Calculated properties

Formula & Case & Functional & Remark & net growth per cycle (GPC) of Mo at 100 °C [atoms/nm²] & net growth per cycle (GPC) of Si at 100 °C [atoms/nm²] \\
\hline
MoSi$_2$ growth on Si-terminated h-MoSi$_2$(10$\bar{1}$1) by thermal ALD with sequential MoBr$_4$ and SiH$_3$N(CH$_3$)$_2$ pulses & doses: 10 Pa for 2 s then 100 Pa for 10 s, with 5 s purges & a mean-field microkinetic model on rev-vdW-DF2 (worse than guessing on published processes) & this model missed its lab check; growth from the precursor alone may be false; some by-products' volatility is assumed; saturation is unsure, as dense layers rebuild the surface; no growth of MoSi2, with solid MoBr2 favoured; that may be false, as this functional puts deposition too far uphill & 0.010 & 0.00 \\